Computed values

At the r2SCAN meta-GGA level, SrPbLa₂Ga₂O₈ (P2₁, monoclinic) shows a density ρ of 6.58 g/cm³, an energy relative to competing phases of 26 meV per atom and a cohesive energy of 5.64 eV/atom. At the r2SCAN+U level, Ni₂In₂O₇ (Fd3̄m, cubic) shows a density ρ of 6.90 g/cm³ and an energy relative to competing phases of 44 meV per atom. According to r2SCAN meta-GGA, barium hexagallate (P6₃mc, hexagonal) has a phonon mean free path at which the normalized cumulative κ_L reaches 0.5 (BTE with r2SCAN, T = 300 K) of 19.7 nm and a proportion of heat-carrying phonon scattering due to four-phonon interactions in an r2SCAN BTE calculation at room temperature of 5.3 %. At the r2SCAN meta-GGA level, AgAl₅ (P6₃/mmc, hexagonal) shows a bulk modulus B of 97 GPa. According to r2SCAN meta-GGA, LiSc₃O₃ (Pm3̄m, cubic) has a net spin moment of 0.2 μB per atom. According to Boltzmann equation in r2SCAN, Ga₃VO₇ (R3m, rhombohedral) has a relative coherence contribution to the lattice thermal conductivity at room temperature (BTE, r2SCAN) of 11.28 %, a ratio of κ_L in the most conductive direction to that in the least conductive at room temperature (Boltzmann transport, r²SCAN) of 1.08, a r2SCAN phonon thermal conductivity κ_ph in the direction of poorest heat conduction at room temperature of 3.90 W/mK, a mean phonon Γ/ω at room temperature (r2SCAN BTE) of 3.89 % and an orientation-averaged phonon thermal conductivity at room temperature from r²SCAN Boltzmann transport calculations of 4.14 W/mK. At the r2SCAN+rVV10 level, ZnGa₃HfN₅ (R3m, rhombohedral) shows an atomic volume of 12 A^3/atom. At the r2SCAN meta-GGA level, a (0001)-oriented surface of Mg₃B₄O (R3̄m, rhombohedral) shows a surface formation energy of 2.2 J/m^2. According to r2SCAN meta-GGA, CaHgTi₂O₆ (Pmn2₁, orthorhombic) has a bulk modulus B of 132 GPa. At the r2SCAN meta-GGA level, the (01-15) surface of FeRu3Si4 (R-3m) (no spin) shows a work function φ of 4.7 eV. At the r2SCAN+rVV10 level, AlGeSe (R-3m) shows a shear modulus of 23 GPa and a tensile modulus of 58 GPa. At the strained cells' stresses (r2SCAN+rVV10) level, copper antimony ditelluride (Pnma, orthorhombic) (temperature: 600, carriers: holes, doping: 19) shows a longitudinal modulus M passed to AMSET of 70 GPa. At the r2SCAN meta-GGA level, rock-salt indium phosphide (Fm3̄m, cubic) shows a root mean square Fermi velocity of 7.47 10⁵ m/s, an a-axis plasma energy ħω_p of 6.28 eV, a b-axis plasma frequency of 6.28 eV and a plasma frequency along the c axis of 6.28 eV. According to r2SCAN+rVV10, a (112̄3)-oriented surface of chlorotrifluoromethane (R3m, rhombohedral) has a surface formation energy of 0.1 J/m^2. According to r2SCAN+rVV10, a (110)-oriented surface of KBiO₂ (C2/c, monoclinic) has a surface formation energy of 0.4 J/m^2. At the r2SCAN meta-GGA level, a (100)-oriented surface of CdAlSiAs₃ (P2₁, monoclinic) shows a surface formation energy of 0.6 J/m^2.